According to optB88-vdW//rev-vdW-DF2, the surface reaction MoI3_ads → MoI2_ads + I_ads on single-crystal Mo(111) (remark: this method puts whole depositions too far uphill) has a reaction energy at infinite separation of the adsorbed species of -0.01 eV.

According to rev-vdW-DF2, the reaction Ru(dmpd)2* + O* → Ru(dmpd)* + CH3C(CH2)CHC(CH2)(CH3)O* on Ru(10-15) (dmpd: 2,4-dimethylpentadienyl) (remark: this method puts whole depositions too far uphill) has a reaction energy at infinite separation of the adsorbed species of -0.48 eV.

At the RPBE//rev-vdW-DF2 level, the surface reaction CH3C(O)O_ads → CH2C(O)O_ads + H_ads on single-crystal Ir(111) (remark: not checked against measurements) shows a reaction energy at infinite separation of the adsorbed species of 0.81 eV.

At the HSE06-D3(BJ)//r2SCAN+rVV10 level, the reaction H* + H* → H2(g) (recombinative desorption) at the two atoms of one dimer (Si-H and Si-H) on otherwise clean Si(001)-(2×1) with one subsurface P atom directly below the reaction site (periodic surface cell, 2.36 nm²) (remark: not checked against measurements; its electronic state is in doubt) shows an E_rxn to fully separated products of 2.15 eV, a ΔE_rxn (adsorbed products, before desorption) of 2.04 eV and an energy of desorption of the gaseous product of 0.12 eV.

According to rev-vdW-DF2//r2SCAN+rVV10, the reaction [C5H7O2]* + Mo(PhEt)2 → [C5H7O2]Mo(PhEt)* + PhEt (Mo(PhEt)2 = bis(ethylbenzene)molybdenum) at a full inhibitor layer of acetylacetone (enol) (bound by Hacac + NH2* → C5H7O2* + NH3; 3.4 per nm²) on amorphous Si3N4 with 4.3 NH2 and 4.3 NH per nm² (1.16 nm² cell) (remark: not checked against measurements; its edge-sharing tetrahedra may be unusually reactive; its electronic state is in doubt; one patch of a glass that a learned potential made; the slab has a lower form) has a ΔE_rxn (separated reactants → separated products) of 1.32 eV.

At the r2SCAN+rVV10 level, the reaction [C4H10O3Si]H* + HfCl4 → [C4H10O3Si]HfCl3* + HCl at a full inhibitor layer of butyltrihydroxysilane (bound by Si(nBu)(OH)3 → SiC4H11O3* + ½ H2; 5.4 per nm²), less one molecule per cell, on clean (110) facet of W (simulation cell cross-section 1.48 nm²) (remark: not checked against measurements; the reference layer relaxed to a lower form; the separated products may be too high) shows a ΔE_rxn (separated reactants → separated products) of 0.34 eV.

According to optB88-vdW//rev-vdW-DF2, the elementary step SiHI3* + * → SiHI2* + I* on CoSi2(111) with Si termination (remark: not checked against measurements) has a reaction energy at infinite separation of the adsorbed species of -1.21 eV.

At the r2SCAN+rVV10//rev-vdW-DF2 level, the reaction SiHCl* → SiCl* + H* on Rh(111) (remark: not checked against measurements; the slab's lower magnetic state isn't used) shows a reaction energy at infinite separation of the adsorbed species of -0.77 eV.

According to RPBE//r2SCAN+rVV10, the etch step (*Si)SiCl3 + Cl2(g) → *SiCl + SiCl4(g) (Cl2 breaking the last Si-Si back bond; once the site has reacted with 2 HCl) on Si(100)-(2×1) slab fully H-capped at the dimers, one H per dimer atom (1.18 nm^2 surface supercell) (remark: not checked against measurements; a ligand bridges two atoms, which the equation doesn't show; other bonds change too) has a ΔE_rxn (separated reactants → separated products) of -1.61 eV.

At the optB88-vdW//rev-vdW-DF2 level, the reaction Al(Me-amd)(CH3)* → Al(CH3)* + Me-amd* on Cu(111) (Me-amd: N,N'-dimethylacetamidinate) (remark: this method puts whole depositions too far uphill) shows a reaction energy at infinite separation of the adsorbed species of 1.04 eV.

At the r2SCAN+rVV10 level, the reaction [C2H3O2]* + MoO2Br2 → Br* + [C2H3O2]MoO2Br at a full inhibitor layer of acetic acid (bound by AcOH + OH* → C2H3O2* + H2O; 3.4 per nm²) on a-SiO2 slab with 4.1 surface OH per nm² (simulation cell cross-section 1.45 nm²) (remark: not checked against measurements; one patch of a glass that a learned potential made; the slab has a lower form) shows a ΔE_rxn (separated reactants → separated products) of 0.78 eV.